DFT results

melt-quenched amorphous InGaZnO₄ (quench rate 270 K/ps), Ga atom (bonded to 4 O; 3.55 Å from the defect) at an O vacancy (charge 0; the missing O was bonded to 2 In, 1 Ga and 1 Zn; nearest metals Zn at 1.8 Å, In at 1.9 Å, In at 2.7 Å, Ga at 3.3 Å and Ga at 3.5 Å)
functional: HSE06 on r2SCAN geometries
remark: such values missed their lab check; a learned potential made the glass; includes a lasting rearrangement of the glass
C_Q (e²qQ/h) of ⁷¹Ga: -9.3 MHz